Calculated properties

| compound | symmetry | method | E$_{form}$ [eV atom⁻¹] |
|---|---|---|---|
| Er₂FeIr₃ | P6₃/mmc, no. 194 | r²SCAN | -0.82 |